DFT results

trisilylamine adsorbed on bare Cu(111), undissociated, 1.14 molecules/nm²; rev-vdW-DF2; shortest bond from adsorbate Si to surface Cu 2.40 Å